Calculated properties

| crystal | theory | remark | 0 K thermochemical limit for the reaction [eV] |
|---|---|---|---|
| gas-phase dissociative ionization e⁻ + SeMe(NEt2) → Se(NEt2) + CH3⁺ + 2 e⁻ | PBE0-D3(BJ)//ωB97X-D3(BJ) | not checked against measurements | 12.14 |